HSE06 on r²SCAN geometries gives an In atom (bonded to 6 O at 2.11 to 2.28 Å) in non-crystalline In-Zn oxide of metal composition In:Zn = 1:1 (defect-free, melt-quenched sample 3) (remark: such values missed their lab check, which had only other elements; a learned potential made the glass) a QCC C_Q for In-115 of 163 MHz.
DFT-r2SCAN gives an In atom (bonded to 6 O at 2.06 to 2.56 Å) in a-InGaZnO4 obtained at a quenching rate of 270 K ps⁻¹ (defect-free, melt-quenched sample 3) (remark: such values missed their lab check, which had only other elements; a learned potential made the glass) a QCC C_Q for In-115 of 40 MHz and an electric-field-gradient (EFG) asymmetry η of 0.70.
HSE06 on r²SCAN geometries predicts that an In atom (neighbours O at 2.19, 2.19, 2.22, 2.25 and 2.31 Å; H at 1.75 Å; nearest metal Zn at 2.94 Å; 1.75 Å from the defect) at interstitial H (charge -1; as H on metal; nearest metals In at 1.8 Å, Ga at 2.2 Å, Ga at 2.7 Å, Zn at 3.1 Å and In at 3.1 Å) in In-Ga-Zn oxide (amorphous, 1:2:1 metal atomic ratio) (remark: such values missed their lab check, which had only other elements; a learned potential made the glass; usually not the lowest form at this charge) has a QCC C_Q for In-115 of -340 MHz and an electric-field-gradient (EFG) asymmetry η of 0.20.
HSE06 on r²SCAN geometries predicts that an In atom (with a share of the trapped electrons; neighbours O at 2.10, 2.11, 2.11, 2.15 and 2.53 Å; nearest metal In at 2.88 Å; 6.21 Å from the defect) at interstitial H (charge -1; as a hydroxyl; nearest metals Zn at 2.2 Å, In at 2.4 Å, In at 2.6 Å, Ga at 2.7 Å and Zn at 3.2 Å) in amorphous In-Ga-Zn oxide (In:Ga:Zn = 4:1:1) (remark: such values missed their lab check, which had only other elements; a learned potential made the glass; the structure isn't a minimum in HSE06; metals trap two of the electrons, and in HSE06 such forms are almost never as stable as charge +1; includes a lasting rearrangement of the glass) has a QCC C_Q for In-115 of 230 MHz and an electric-field-gradient (EFG) asymmetry η of 0.39.